DFT results

PBEsol predicts that the GeHgTe₄Tl₂ (100) surface in No. 121 (4.2 Å thick film) has an ionization energy of 4.9 eV.
r2SCAN predicts that the Ca₃STe₂ (112̄0) surface in No. 164 (8.6 Å thick film) has an ionization energy of 4.7 eV.
HSE06 predicts that the Ga₂InPSb₂ (010) surface in No. 8 (4.2 Å thick film) has an ionization energy of 5.4 eV.
r2SCAN+SOC predicts that the AuS₂Tl (100) surface in No. 127 (7.4 Å thick film) has an ionization energy of 5.5 eV.